DFT-r2SCAN gives monoclinic Mg2Zn3Se3Te2 in #8 a formation enthalpy of -0.9 eV/atom. r²SCAN+rVV10 predicts that tetragonal intermetallic CdFeRh4Al2 in #123 has a formation enthalpy of -0.7 eV/atom. optPBE-vdW gives orthorhombic nickel(II) selenate in #63 (remark: not the ground state) a formation enthalpy of -0.8 eV/atom. DFT (LDA) predicts that rhombohedral intermetallic Ba2IrAl in #160 has a formation enthalpy of -0.3 eV/atom. r²SCAN-L predicts that MgLi2SnS4 in I-42m has a formation enthalpy of -1.2 eV/atom. DFT-r2SCAN gives orthorhombic intermetallic MoRu2Al6 in #69 a formation enthalpy of -0.5 eV/atom. DFT-PBEsol gives La2S2Te in I4/mmm a formation enthalpy of -1.8 eV/atom. DFT-HSE06 gives triclinic BaAg2SnTeS2Se in #1 (remark: doubtful: it includes the strain energy of another functional's geometry) a formation enthalpy of -0.8 eV/atom. PET-OMAD-S+D3(BJ) (machine-learned potential) predicts that Cd6HgSe7 in R3m has a formation enthalpy of -0.4 eV/atom. PET-MAD-S 1.6 (machine-learned potential) gives trigonal Cd4S2SeTe in #156 a formation enthalpy of -0.7 eV/atom. DFT-PBEsol gives cubic Mn2CoSi (manganese cobalt silicide) in #216 (remark: doubtful: a reported test of magnetic order or of stability may not show what is said of it) a formation enthalpy of -0.4 eV/atom. r²SCAN+D3(BJ) gives monoclinic As2PTe3 in #8 a formation enthalpy of 0.1 eV/atom. MACE-MPA-0 (machine-learned potential) predicts that orthorhombic TiNi2Si6 (titanium nickel silicide) in #71 has a formation enthalpy of -0.3 eV/atom. vdW-DF-C09 gives monoclinic intermetallic IrSn in #14 (remark: doubtful: it includes the strain energy of another functional's geometry) a formation enthalpy of 0.0 eV/atom. DFT-r2SCAN predicts that KLaSn2O6 in P4/mmm has a formation enthalpy of -2.4 eV/atom. DFT-PBEsol gives orthorhombic Zr3Ni4Ge2Si2 in #71 a formation enthalpy of -0.9 eV/atom. DFT (LDA) predicts that tetragonal SiGa in #119 has a formation enthalpy of 0.2 eV/atom. mBEEF predicts that TiNi4Cu5 in P4/mmm (remark: doubtful: it includes the strain energy of another functional's geometry) has a formation enthalpy of 0.1 eV/atom. MACE-MPA-0 (machine-learned potential) predicts that SrAlB2O6 in R-3 has a formation enthalpy of -2.7 eV/atom. DFT-PBEsol gives tetragonal intermetallic Mn2ZnGa in #123 a formation enthalpy of -0.1 eV/atom. PET-OMat-S (machine-learned potential) gives monoclinic BaMg2AsBi in #8 (Cm site ordering, fraction of unlike pairs = 61%) a formation enthalpy of -0.7 eV/atom. DFT-HSE06 predicts that C6H12N2S4Sn in C2/c (remark: doubtful: it includes the strain energy of another functional's geometry) has a formation enthalpy of -0.1 eV/atom. BLYP gives monoclinic intermetallic In4Bi in #12 (remark: doubtful: it includes the strain energy of another functional's geometry) a formation enthalpy of 0.1 eV/atom. SevenNet-0 (machine-learned potential) gives orthorhombic intermetallic Fe8Rh3Pt2Ni3 in #38 (remark: doubtful: it relaxed to a cell whose proportions differ from the given one's by over 8%) a formation enthalpy of -0.1 eV/atom. DFT-PBEsol gives triclinic Sn4SbAs2 in #1 a formation enthalpy of 0.0 eV/atom. rev-vdW-DF2 gives trigonal Hf2VSSe5 in #156 a formation enthalpy of -1.1 eV/atom. PET-OMat-S (machine-learned potential) predicts that A15 Cr3Ru has a formation enthalpy of 0.1 eV/atom. DFT (LDA) predicts that tetragonal Na3WO4 (sodium tungsten oxide) in #121 (remark: doubtful: it includes the strain energy of another functional's geometry) has a formation enthalpy of -2.1 eV/atom. DFT-HSE06 predicts that MgVN2 in P63/mmc (remark: doubtful: it includes the strain energy of another functional's geometry) has a formation enthalpy of -1.1 eV/atom. r²SCAN+rVV10 predicts that trigonal RbCaSbBr6 in #162 (remark: doubtful: it includes the strain energy of another functional's geometry) has a formation enthalpy of -1.6 eV/atom. RPA@r²SCAN predicts that tetragonal intermetallic MoIr3Al2 in #123 has a formation enthalpy of -0.8 eV/atom. r²SCAN+rVV10 predicts that trigonal TiSnZrS6 (titanium tin zirconium sulfide) in #163 has a formation enthalpy of -1.3 eV/atom.